HISS gives an O vacancy near the interface of Hf₀.₅Zr₀.₅O₂/SiO₂ on the Si(001) substrate (3.6 Å into the amorphous Hf0.5Zr0.5O2 from interface 2, the first interface of SiO2 with Hf0.5Zr0.5O2, at a site bonded to 1 Hf + 3 Zr) (remark: one site in one model; one charge is only metastable; the glass itself may hold the carrier; the defect moves or rebonds away from this site; a nearby site is lower; a lower state of another sort isn't counted; not converged with the cell's size; a lower structure may be missing; the same calculation in HSE06 missed its lab check) a Fermi energy relative to the Si VBM at which charge states +2 and +1 are equally stable of 1.81 eV.